Calculated properties

According to DFT (r2SCAN), a neutral vacant Cu site (14-fold site) in cubic Pd5Cu5B2 (F-43m, cubic) (24-site supercell) has a density of states within about 0.4 eV of the Fermi level of 0.331 states/eV per atom.
At the hybrid DFT (HSE06) level, tetragonal Zr5Fe2Pd (I4/mcm, tetragonal) shows a density of states within about 0.4 eV of the Fermi level of 0.606 states/eV per atom.
According to optB88-vdW, tetragonal Mg4RhGa (I4/mcm, tetragonal) has a density of states within about 0.4 eV of the Fermi level of 0.373 states/eV per atom.
At the DFT (r2SCAN) level, a neutral vacant Zr site in rhombohedral Be17Zr2 (R-3m, rhombohedral) (38-site supercell) shows a density of states within about 0.4 eV of the Fermi level of 0.170 states/eV per atom.
According to DFT (LDA), Ge substituting for Ga in hexagonal LaGaAl (P63/mmc, hexagonal) (1 of 8 replaced) has a density of states within about 0.4 eV of the Fermi level of 0.616 states/eV per atom.
According to TM, a neutral Rh vacancy in Mg3TiRh4 (P4/mmm) (32-atom cell) has a density of states within about 0.4 eV of the Fermi level of 0.410 states/eV per atom.
According to hybrid DFT (HSE06), a neutral Mg antisite on the Zn site in tetragonal Ba3Mg4Zn4 (I-42m, tetragonal) (33-site supercell) has a density of states within about 0.4 eV of the Fermi level of 0.682 states/eV per atom.
At the rev-vdW-DF2 level, Ga substituting for Ni in tetragonal PdNiGe (P4/nmm, tetragonal) (25% Ga doping) shows a density of states within about 0.4 eV of the Fermi level of 0.562 states/eV per atom.
According to SG4, monoclinic Ca3Au9Sn2 (C2/m, monoclinic) has a density of states within about 0.4 eV of the Fermi level of 0.382 states/eV per atom.
At the r2SCAN+D3(BJ) level, a neutral native Ge interstitial in trigonal LaGeI (P-3m1, trigonal) (24-site supercell) shows a density of states within about 0.4 eV of the Fermi level of 0.248 states/eV per atom.
According to r2SCAN+D3(BJ), monoclinic V2Pt2SSe7 (Pm, monoclinic) has a density of states within about 0.4 eV of the Fermi level of 0.262 states/eV per atom, a spin polarisation near the Fermi level of 54.14 % and a largest spin moment on one atom of 1.289 μB.
According to DFT (PBEsol), a neutral vacant C site in cubic La3TlC (Pm-3m, cubic) (35-site supercell) has a density of states within about 0.4 eV of the Fermi level of 0.743 states/eV per atom.
At the GFN1-xTB (tight binding) level, tetragonal Ti4O5 (I4/m, tetragonal) shows a density of states within about 0.4 eV of the Fermi level of 2.132 states/eV per atom.
At the hybrid DFT (HSE06) level, Zn substituting for Al (site 1 of 2) in orthorhombic RuNiCu2Al4 (Amm2, orthorhombic) (1 of 16 replaced) shows a density of states within about 0.4 eV of the Fermi level of 0.216 states/eV per atom.
At the LAK level, a neutral vacant Ni site in cubic MgScNi4 (F-43m, cubic) (24-site supercell) shows a density of states within about 0.4 eV of the Fermi level of 0.827 states/eV per atom.
According to rev-vdW-DF2, Ta3TiVC5 (R3m) has a density of states within about 0.4 eV of the Fermi level of 0.365 states/eV per atom.
According to DFT (PBEsol), Al substituting for Fe (site 2 of 3) in rhombohedral ScFe3 (R-3m, rhombohedral) (11.1% Al doping) has a density of states within about 0.4 eV of the Fermi level of 1.003 states/eV per atom, a spin polarisation near the Fermi level of -3.91 %, a net spin moment of the cell of 10.21 μB and a largest spin moment on one atom of 1.600 μB.
At the DFT (r2SCAN) level, a neutral vacant N site (next to 1 Cr, 4 Nb and 1 Ta) in tetragonal Ta2NbCr5N4 (P4mm, tetragonal) (48-site supercell) (remark: doubtful) shows a density of states within about 0.4 eV of the Fermi level of 0.340 states/eV per atom, a spin polarisation near the Fermi level of -6.40 %, a net spin moment of the cell of 8.097 μB and a largest spin moment on one atom of 2.674 μB.
At the DFT (r2SCAN) level, Ba substituting for Ca in orthorhombic SrCaInN (Cmcm, orthorhombic) (1 of 8 replaced) shows a density of states within about 0.4 eV of the Fermi level of 0.326 states/eV per atom.
According to mBEEF, a neutral Cu antisite on the Au site (11-fold site) in orthorhombic Au4AgCu2 (Pbam, orthorhombic) (28-site supercell) has a density of states within about 0.4 eV of the Fermi level of 0.304 states/eV per atom.
At the hybrid DFT (HSE06) level, Cd substituting for Mg in tetragonal Ba2MgAu3Zn4 (P-4m2, tetragonal) (1 of 4 replaced) shows a density of states within about 0.4 eV of the Fermi level of 0.450 states/eV per atom.
At the DFT (r2SCAN) level, Nb substituting for Ta (site 3 of 5) in rhombohedral Ta5Ti3C8 (R3m, rhombohedral) (6.67% Nb doping) shows a density of states within about 0.4 eV of the Fermi level of 0.277 states/eV per atom.
At the HISS level, a neutral vacant Ti site (7-fold site) in hexagonal Ti5Sn4 (P63/mcm, hexagonal) (36-site supercell) shows a density of states within about 0.4 eV of the Fermi level of 0.540 states/eV per atom.
According to EV93, Sb substituting for V in VPt2S6 (P-3m1) (1 in 4) has a density of states within about 0.4 eV of the Fermi level of 0.313 states/eV per atom, a spin polarisation near the Fermi level of 57.56 %, a net spin moment of the cell of 3.563 μB and a largest spin moment on one atom of 1.294 μB.
At the DFT (PBEsol) level, FeSc2SiGe (Imm2) shows a density of states within about 0.4 eV of the Fermi level of 0.727 states/eV per atom and an energy of mixing from FeSc2Si2 and FeSc2Ge2 in the Immm structure of 1.167 meV/atom.
At the HSEsol level, In substituting for Ga (5-fold site) in orthorhombic Ca2Zn4Ga3Al (C222, orthorhombic) (1 of 9 replaced) shows a density of states within about 0.4 eV of the Fermi level of 0.288 states/eV per atom.
At the rev-vdW-DF2 level, ZrTiNi4Te6 (Pm) shows a density of states within about 0.4 eV of the Fermi level of 0.810 states/eV per atom and an energy of mixing from TiNi2Te3 and ZrNi2Te3 in the P21/m structure of 2.777 meV/atom.
At the DFT (PBEsol) level, a neutral Ga antisite on the Al site (next to 3 P and 1 Sb) in rhombohedral Ga3Al2P2Sb3 (R3m, rhombohedral) (30-site supercell) shows a density of states within about 0.4 eV of the Fermi level of 0.051 states/eV per atom.
At the HISS level, Zr substituting for Sc (next to 2 Cu and 10 Ga) in Sc3Cu2Ga9 (C2/m) (1 in 6) shows a density of states within about 0.4 eV of the Fermi level of 0.257 states/eV per atom.
According to DFT (PBEsol), Au substituting for Co (next to 6 Al and 6 Co) in rhombohedral TiCo2Al2 (R3m, rhombohedral) (1 of 14 replaced) has a density of states within about 0.4 eV of the Fermi level of 0.972 states/eV per atom, a spin polarisation near the Fermi level of -13.91 %, a net spin moment of the cell of 6.869 μB and a largest spin moment on one atom of 0.706 μB.
According to OFR2, ScNi4Au (F-43m) has a density of states within about 0.4 eV of the Fermi level of 1.084 states/eV per atom.
According to MS-PBEl, hexagonal Be2Ru (P63/mmc, hexagonal) has a density of states within about 0.4 eV of the Fermi level of 0.608 states/eV per atom.